Computed values

crystal & symmetry & theory & bulk modulus K [GPa] \\
\hline
rhombohedral BiYTe3 & R-3m, no. 166 & r2SCAN+rVV10 & 27 \\